DFT results

compound, space group, system, method, hole mass (harmonic mean over directions) [m_e], observed
SnGeN2, Ima2, -, DFT-PBEsol, 0.573, -
ScGaO3, R-3, on the lattice of InGaO3, DFT-PBE, 1.642, -
InAlMgO4, R3m, -, DFT (LDA), 2.574, -
TiO₂, Fm-3m, on the lattice of HfO2, DFT-r2SCAN, 0.575, "unstrained TiO2 (anatase, I41/amd): hole mass = 0.8 m_e (298 K)"